First-principles data

Crystal & Symmetry & System & Theory & Remark & Result \\
\hline
Mo(110) (clean) & - & gain peak (mostly the rock of CH3 bonded to N) in the infrared difference spectrum (after less before, reacting groups only, field normal to the surface, 20 cm-1 line width) of the step SiMe3(NMe2) → SiMe3* + NMe2*, 1.1 nm² surface cell & r2SCAN+rVV10 & such values missed their lab check in r2SCAN+rVV10; the product may have lower forms & harmonic wavenumber 1195 cm-1 \\
4-atom Mn cluster on the bare NiAl(110) surface & - & lowest-energy geometry found, no chemical reaction with the support & RPBE & the same calculation in r2SCAN+rVV10 missed its lab check & binding energy per atom against isolated adatoms (positive if bound) 0.14 eV; energy to detach one atom as an isolated adatom 0.28 eV; binding energy per atom against free atoms (positive if bound) 2.46 eV; energy to split into adsorbed clusters of 2 and 2 atoms 0.52 eV \\
amorphous indium gallium zinc oxide with an atomic ratio of In:Ga:Zn = 2:3:1 & - & O atom (bonded to 1 In and 2 Ga at 1.86 to 2.11 Å), pristine structure from quench run 7 & r2SCAN with semicore states & such values missed their lab check; a learned potential made the glass & quadrupole coupling C_Q of ¹⁷O 4.02 MHz \\
clean InAs(110) surface & - & etch step HCl(g) → Cl (on 1 In) + H (on 1 As) (HCl splitting its H-Cl bond, starting over In and As), cell area 1.57 nm² & r2SCAN+rVV10 & its k-points omit Γ, so the gap may be too wide & calculated gap of the thin slab with its surface states (before the step) 1.68 eV; calculated gap of the thin slab with its surface states (at the transition state) 1.70 eV; calculated gap of the thin slab with its surface states (with the products adsorbed) 1.66 eV \\
amorphous indium gallium zinc oxide with an atomic ratio of In:Ga:Zn = 1:1:4 & - & Zn atom (neighbours O at 1.93, 1.95, 1.96 and 2.04 Å; nearest metal Zn at 2.82 Å; 4.26 Å from the defect) at an O vacancy (charge +1; the missing O was bonded to 4 Zn; nearest metals Zn at 1.8 Å, Zn at 2.1 Å, Zn at 3.1 Å, Zn at 3.2 Å and In at 3.4 Å) & LAK on r2SCAN geometries & not checked against measurements; a learned potential made the glass; it may ionize in a larger cell; the isotropic part lacks core polarization; this form is never the stable one in HSE06 & isotropic ⁶⁷Zn hyperfine coupling 7.2 MHz; principal ⁶⁷Zn hyperfine value (smallest in size) 6.6 MHz; principal ⁶⁷Zn hyperfine value (middle in size) 7.0 MHz; principal ⁶⁷Zn hyperfine value (largest in size) 7.9 MHz \\
diffusion of the Si self-interstitial along the (211) twin boundary in C11b MoSi2 & - & - & PBEsol & not checked against measurements & segregation energy from the same defect in bulk MoSi2 (negative if bound) -3.44 eV \\
wurtzite Al$_{0.67}$Sc$_{0.33}$N with 4.17% of the anions replaced by P & - & zero stress, one Al$_{32}$Sc$_{16}$P$_2$N$_{46}$ SQS supercell, coherent switching path through the planar layered-hexagonal structure & r2SCAN+rVV10 & not checked against measurements & switching barrier 152.3 meV per formula unit; energy of the reversed state relative to the start, with the dopants left in place 2.8 meV per formula unit; spontaneous polarization (half the charge switched along c) 109.2 μC/cm² \\
AlN (aluminum nitride) & - & Hf$_\text{Al}$-V$_\text{Al}$ complex, charge 0, spin 1, about Cs symmetry, nucleus: Al with 4 N at 1.87 to 1.89 Å, 1.87 Å from the atom with the most spin, mean of 2 alike, the lower in isotropic coupling's size of 2 such & r2SCAN on HSE06 geometries & the sign means little, as η is near 1 & quadrupole coupling eQVzz/h of ²⁷Al -2.99 MHz \\
the gas-phase abstraction Ru(CH2CHCHCH2)(PhEt) + F → Ru(cyclo[C(CHCH3)CHCHCHCHCH])(CH2CHCHCH2) + HF & - & PhEt: ethylbenzene & ωB97M-V//ωB97X-D3(BJ) & this method missed its lab check on transition metals' reaction enthalpies & reaction enthalpy at 298 K -183.1 kJ/mol; Gibbs energy of reaction at 100 °C and 1 bar -191.3 kJ/mol; Gibbs energy of reaction at 200 °C and 1 bar -193.9 kJ/mol; Gibbs energy of reaction at 300 °C and 1 bar -196.6 kJ/mol; Gibbs energy of reaction at 400 °C and 1 bar -199.3 kJ/mol \\
third activated complex of the reaction in which H$_3$PO$_4$ splits the tungsten–oxygen bond of WO$_2$(OH)-OWO$_2$OH (a cluster mimicking WO$_3$) in aqueous solution & - & 4 further explicit waters, etchant at 1 mol/L, a path on which the metal first binds the new group; at this point: H transfer & B3LYP-D4/C-PCM & - & W-O distance (bond to the leaving group) 2.317 Å; magnitude of the imaginary frequency 693 cm-1 \\
Zr(CH$_3$)F$_3$* + H* → ZrF$_3$* + CH$_4$* step on Al-terminated ZrAl$_3$(110) with the D0₂₃ structure & - & - & harmonic transition-state theory on optB88-vdW//rev-vdW-DF2 & the same calculation in rev-vdW-DF2 missed its lab check on barriers; the saddle is only one stage's, and another may be higher; DFT didn't follow the whole path & log10 of the forward rate constant in s⁻¹ (200 °C, per site at unit coverages) 3.7; log10 of the forward rate constant in s⁻¹ (300 °C, per site at unit coverages) 5.5; log10 of the forward rate constant in s⁻¹ (400 °C, per site at unit coverages) 6.7; log10 of the backward rate constant in s⁻¹ (300 °C, per site at unit coverages) 6.9 \\
amorphous In-Ga-Zn oxide (In:Ga:Zn = 2:1:2) & - & O atom (bonded to 2 In, 1 Ga and 1 Zn; to 2 In and 1 Ga without the defect; 3.61 Å from the defect) at an O vacancy holding one H (charge -1; as H on metal; the missing O was bonded to 3 In and 1 Zn; nearest metals In at 1.8 Å, In at 2.2 Å, Zn at 2.2 Å, In at 2.3 Å and Zn at 3.7 Å) & HSE06 on r2SCAN geometries & such values missed their lab check; a learned potential made the glass; it may ionize in a larger cell; metals trap two of the electrons, and in HSE06 such forms are almost never as stable as charge +1 & quadrupole coupling C_Q of ¹⁷O 2.99 MHz \\
amorphous Ga-Zn mixed oxide with a molar Ga-to-Zn ratio of 2:1 & - & Ga atom (bonded to 5 O at 1.85 to 2.24 Å), pristine structure from quench run 6 & LAK on r2SCAN geometries & such values missed their lab check; a learned potential made the glass & quadrupole coupling C_Q of ⁷¹Ga -14.8 MHz \\
splitting of chemisorbed SiHI$_3$ into adsorbed SiI$_3$ and a hydrogen adatom on Si-terminated Mo$_5$Si$_3$(110) & - & - & RPBE//rev-vdW-DF2 & not checked against measurements & reaction energy (each species adsorbed separately) -0.94 eV \\
amorphous SiO$_2$ with a surface OH concentration of 4.1 per nm² & - & reaction O-H* + O-Ni(iPr-amd)* → (O)2Ni* + HiPr-amd (later ligand exchange; following O-H* + Ni(iPr-amd)2 → O-Ni(iPr-amd)* + HiPr-amd; the grafted Ni is bonded to one O of the surface; iPr-amd = N,N'-diisopropylacetamidinato), 1.45 nm² supercell & HSE06-D3(BJ)//r2SCAN+rVV10 & r2SCAN+rVV10 missed its lab check on barriers; may be largely strain; one patch of a glass that a learned potential made & activation barrier 0.20 eV; reverse barrier (from the adsorbed products) 0.67 eV; overall barrier (largest rise from any state to a later one, desorption included) 2.72 eV \\
aqueous conversion of [TeO2F2]²⁻ (seesaw, singlet) to [TeOF2(OH)2]²⁻ (square pyramidal, singlet) & - & stoichiometry completed with H₂O(l) & r2SCAN-D4/SMD//B3LYP-D4 with no outer waters & not checked against measurements & standard Gibbs energy change at 25 °C 19.7 kJ/mol \\
WCl$_5$ + 5/4 Si$_2$H$_6$ → W + 5/2 SiCl$_2$ + 15/4 H$_2$ (solid W, all other species gaseous) & - & - & ωB97M-V with measured sublimation enthalpies & this method missed its lab check & reaction enthalpy at 298 K -0.87 eV \\
amorphous Ga-Zn mixed oxide with a molar Ga-to-Zn ratio of 5:1 & - & O atom (neighbours Ga at 1.82 Å (which has 4 O), Ga at 1.84 Å (5 O), Ga at 2.31 Å (5 O); 3.41 Å from the defect) at an O vacancy holding one H (charge +1; as H on metal; the missing O was bonded to 3 Ga; nearest metals Ga at 1.6 Å, Ga at 1.9 Å, Ga at 2.3 Å, Ga at 3.2 Å and Ga at 3.6 Å) & r²SCAN & such values missed their lab check; a learned potential made the glass; includes a lasting rearrangement of the glass & quadrupole coupling C_Q of ¹⁷O 5.54 MHz; field-gradient asymmetry η 0.44 \\
an O vacancy with added 2 H near the interface of amorphous La2O3 on amorphous HfO2 & - & 0.5 Å into the amorphous HfO2 from interface 1 & HISS & one site in one model; the glass itself may hold the carrier; the same calculation in HSE06 missed its lab check & transition level above valence band of amorphous La2O3 (0/-2) 4.87 eV \\
HfO$_2$ (hafnium oxide) & Pca2$_1$, orthorhombic & N$_\text{O}$, O sublattice position coordinated by 3 Hf atoms, mean separation 2.10 Å, total spin magnetization 0 μB (charge state +1), 1 μB (charge state 0) & DD-r2SCAN & a lower electronic state was found; such values missed their lab check & vertical emission energy if radiative (electron capture at charge +1) 0.42 eV; vertical photoionization energy (hole release from charge +1) 6.46 eV \\
Sc at the Mo/TiN coincidence phase boundary, (110) plane of Mo against the N-terminated (111) plane of TiN & - & solute coverage 1 atom per 0.98 nm², 14:13 coincidence cell, 0.8° rotation, TiN strained 0.2% and -2.7% & PBEsol & not checked against measurements; an idealized interface, with no sites tried inside the TiN & segregation energy from a substitutional site in bulk Mo (negative if bound) (most stable site) -1.66 eV \\
β-Si$_3$N$_4$(0001) slab with 6.0 NH$_2$ and 6.0 NH surface sites per nm² & - & reaction Ta-N-H* + AlMe3 → Ta-N-AlMe2* + CH4 (next cycle's ligand exchange; following N-H* + TaCl5 → N-TaCl4* + HCl and then N-TaCl4* + NH3 → N-TaCl3(NH2)* + HCl and then N-TaCl3(NH2)* + NH3 → N-TaCl2(NH2)2* + HCl and then N-TaCl2(NH2)2* + NH3 → N-TaCl(NH2)3* + HCl and then N-TaCl(NH2)3* + NH3 → N-Ta(NH2)4* + HCl; the grafted Ta is bonded to one NH of the surface), cell area 1.50 nm² & r2SCAN+rVV10 & - & zero-point correction to the activation barrier (from an intermediate) -0.15 eV; zero-point correction to the transition-state energy (relative to the separated reactants) 0.01 eV; zero-point correction to the adsorption energy before reaction 0.11 eV; zero-point correction to the reaction energy (from the separated reactants to the separated products) 0.04 eV \\
aqueous conversion of [Co(C2H7NO)2(H2O)2]³⁺ (octahedral, singlet, ligand bound by 2 alcohol OH and 2 amine N, protonated at coordinated alcohol O ×2) to [Co(C2H7NO)2(H2O)3]³⁺ (octahedral, quintet, ligand bound by 1 alcohol O, 1 alcohol OH and 1 amine N, protonated at amine N and coordinated alcohol O) & - & balanced by liquid water; ligand, in any protonation state: ethanolamine & PBE0-D3(BJ)/SMD//B3LYP-D4 with no outer waters & not checked against measurements & standard Gibbs energy change at 25 °C 16.7 kJ/mol \\
zinc-blende ZnS(110), with one H2S for each top Zn, a third of them split into SH and H & - & reaction S-H* + ZnEt2 → S-ZnEt* + C2H6 (first ligand exchange), 1.22 nm² cell & HSE06-D3(BJ)//r2SCAN+rVV10 & not checked against measurements; the reference surface relaxed to a lower form & adsorption energy before reaction (negative if bound) -0.78 eV; reaction energy (from the separated reactants to the separated products) -2.32 eV; reaction energy (from the separated reactants to the separated products, at the best site found) -2.71 eV; reaction energy (from the separated reactants to the adsorbed products, before desorption) -2.62 eV; desorption energy of the gaseous product 0.30 eV \\
amorphous In-Zn mixed oxide with a molar In-to-Zn ratio of 1:1 & - & In atom (with a share of the trapped electrons; neighbours O at 2.14, 2.15 and 2.20 Å; nearest metal Zn at 2.71 Å; 1.45 Å from the defect) at an O vacancy (charge 0; the missing O was bonded to 1 In and 3 Zn; nearest metals In at 1.5 Å, Zn at 1.9 Å, Zn at 2.2 Å, Zn at 2.9 Å and Zn at 3.3 Å) & r2SCAN ΔSCF & not checked against measurements; a learned potential made the glass & core-level In 3d binding-energy shift (relative to its element's mean in the defect-free film) -0.28 eV \\
monoclinic ZrO2 & P21/c & Si on Zr's site next to interstitial O, charge +1, at a 3-fold site of O, C1 symmetry, local vibrational mode: the only one, mainly a stretch of O-O & r²SCAN & - & share of the mode's kinetic energy (on the defect's O) 0.49; share of the mode's kinetic energy (on an O 1.35 Å from the defect's O) 0.49 \\
MgZnO$_2$ (Pmc21) with 6.25% of the Mg sites occupied by Al (1.3×10²¹ cm⁻³) & - & periodically doped ordered alloy, neutral impurities, r2SCAN cell parameters from before doping, excluding SOC & HSE06 on r2SCAN geometries & not checked against measurements & shift of the valence band edge on doping (aligned at the host's cores) -0.053 eV; spectral weight kept by the valence band edge 95 %; share of the valence band edge on Al 0.1 %; shift of the conduction band edge on doping (aligned at the host's cores) -0.240 eV; spectral weight kept by the conduction band edge 99 %; share of the conduction band edge on Al 1.3 % \\
amorphous indium gallium zinc oxide with an atomic ratio of In:Ga:Zn = 3:1:1 & - & O atom (bonded to 1 In, 1 Ga and 1 Zn; 2.71 Å from the defect) at interstitial H (charge -1; as H on metal; nearest metals In at 1.7 Å, Ga at 2.4 Å, Ga at 2.9 Å, In at 2.9 Å and In at 3.2 Å) & r²SCAN & not checked against measurements; a learned potential made the glass; usually not the lowest form at this charge; without the cell's charged background, about 0.2 eV higher per unit of positive charge; with the core hole its sign may differ & initial-state O 1s binding-energy shift (relative to its element's mean in the defect-free film) -0.09 eV; initial-state O 1s binding-energy shift (relative to the same atom without the defect) 0.18 eV \\
GaAs(110), with one OH on each top Ga and one H on each top As & - & reaction O-H* + WF6 → O-WF5* + HF (first ligand exchange), 1.35 nm² cell & r2SCAN+rVV10 & not checked against measurements & adsorption energy before reaction (negative if bound) -1.19 eV; reaction energy (from the separated reactants to the separated products) -0.75 eV; reaction energy (from the separated reactants to the adsorbed products, before desorption) -1.51 eV; desorption energy of the gaseous product 0.76 eV \\
Mg3CdTe4 & P-43m & Ni on Cd's site, an ordered alloy & HSE06 & - & distance from the Ni atom to its nearest neighbour, Te (charge 0) 2.64 Å; displacement of the Ni atom from the lattice site (charge 0) 0.13 Å; distance from the Ni atom to its nearest neighbour, Te (charge -1) 2.63 Å; displacement of the Ni atom from the lattice site (charge -1) 0.04 Å \\
amorphous indium gallium zinc oxide with an atomic ratio of In:Ga:Zn = 2:1:1 & - & O atom (bonded to 2 In, 1 Ga and 1 Zn; 2.84 Å from the defect) at an O vacancy holding one H (charge +1; as H on metal; the missing O was bonded to 1 In, 2 Ga and 1 Zn; nearest metals Ga at 1.8 Å, Zn at 1.8 Å, In at 2.2 Å, Ga at 2.9 Å and In at 3.7 Å) & r²SCAN & not checked against measurements; a learned potential made the glass; without the cell's charged background, about 0.2 eV higher per unit of positive charge; with the core hole its sign may differ & initial-state O 1s binding-energy shift (relative to its element's mean in the defect-free film) 0.36 eV; initial-state O 1s binding-energy shift (relative to the same atom without the defect) 0.31 eV \\
amorphous In-Zn mixed oxide with a molar In-to-Zn ratio of 5:1 & - & Zn atom (bonded to 5 O at 1.92 to 2.14 Å), pristine structure from quench run 7 & r2SCAN with semicore states & such values missed their lab check; a learned potential made the glass; the sign means little, as η is near 1 & quadrupole coupling C_Q of ⁶⁷Zn -22.2 MHz \\